DFT results

Q: What does HSE03 give for Ni_Co (next to 12 Co) in IrCo₇ in #225 (site fraction 1/28)?
A: The near-Fermi-level density of states (DOS, window half-width ≈ 0.4 eV) is 0.314 states/eV per atom, the electron spin polarization in an energy window around EF is -49.64 %, the total spin moment per cell is 59.07 μ_B and the maximum site-projected spin moment is 2.117 μ_B.

Task: estimate the r2SCAN meta-GGA result for Na_Zr in Al₄Zr₂C₅ in #166 (site fraction 1/6).
Answer: near-Fermi-level density of states (DOS, window half-width ≈ 0.4 eV) 0.341 states/eV per atom

Q: What does DFT (PBEsol) give for Ta₂NbMo₈ in #12?
A: The near-Fermi-level density of states (DOS, window half-width ≈ 0.4 eV) is 0.528 states/eV per atom.

Task: estimate the DFT (PBEsol) result for neutral Liᵢ in PbFCl-type europium oxychloride in #129 (supercell of 24 atoms).
Answer: near-Fermi-level density of states (DOS, window half-width ≈ 0.4 eV) 1.773 states/eV per atom, electron spin polarization in an energy window around EF 100 %, total spin moment per cell 49 μ_B and maximum site-projected spin moment 6.130 μ_B

Task: estimate the r2SCAN meta-GGA result for neutral V_Rh in RhNiZn₂ in #225 (supercell of 32 atoms).
Answer: near-Fermi-level density of states (DOS, window half-width ≈ 0.4 eV) 0.358 states/eV per atom

Q: What does r2SCAN meta-GGA give for As_P (4-fold site) in UCuP₂ in #139 (dopant: As, 5%)?
A: The near-Fermi-level density of states (DOS, window half-width ≈ 0.4 eV) is 0.684 states/eV per atom, the electron spin polarization in an energy window around EF is 62.57 %, the total spin moment per cell is 19.95 μ_B and the maximum site-projected spin moment is 1.984 μ_B.

Q: What does r2SCAN-L give for a neutral W-on-Ti antisite (14-fold site) in Ti2V5W5 in P3m1 (36-atom cell)?
A: The near-Fermi-level density of states (DOS, window half-width ≈ 0.4 eV) is 1.127 states/eV per atom.

Task: estimate the HSE06 hybrid DFT result for Au_Pt in Pt₂B in #194 (site fraction 1/16).
Answer: near-Fermi-level density of states (DOS, window half-width ≈ 0.4 eV) 0.365 states/eV per atom

Task: estimate the BEEF-vdW result for Te substituting for Sb in Sc4AsSbBi2 in P2/m (1 in 4).
Answer: near-Fermi-level density of states (DOS, window half-width ≈ 0.4 eV) 0.285 states/eV per atom

Q: What does DFT (PBEsol) give for BaVO₂H in #123?
A: The near-Fermi-level density of states (DOS, window half-width ≈ 0.4 eV) is 0.439 states/eV per atom, the electron spin polarization in an energy window around EF is 49.70 % and the maximum site-projected spin moment is 1.406 μ_B.

Task: estimate the r2SCAN meta-GGA result for As substituting for Ge (9-fold site) in Y5Ge3 in Fmmm (1 in 12).
Answer: near-Fermi-level density of states (DOS, window half-width ≈ 0.4 eV) 0.893 states/eV per atom

Q: What does HISS+SOC give for Sn_Al (6-fold site) in La₃NiAl₅ in #189 (dopant: Sn, 6.67%)?
A: The near-Fermi-level density of states (DOS, window half-width ≈ 0.4 eV) is 0.375 states/eV per atom.